DFT results

orthorhombic GePd4 (Cmmm)
functional: LDA
density of states N(E) averaged over approximately EF ± 0.2 eV: 0.462 states/eV per atom

V4Al5 (I4/mmm), Nb substituting for V, 1 in 12
functional: r2SCAN
lattice constant a: 8.502 Å
cell parameter along the c axis: 3.593 Å
avg. dopant–NN distance (12 neighbors): 2.772 Å
lattice volume change on a per-atom basis: 1.443 %